Computed values

We ran r2SCAN on BaPm2F8 (#12) and found that its m_e* is 1.20 m0.
When SrSnBr4 (#12) is calculated with r²SCAN+rVV10, the m_e* is 0.61 m0.
When Bi4MgTe7 (#164) is calculated with r²SCAN+rVV10, the m_e* is 0.26 m0.
We ran r2SCAN on BaPtV2O8 (#12) and found that its m_e* is 1.80 m0.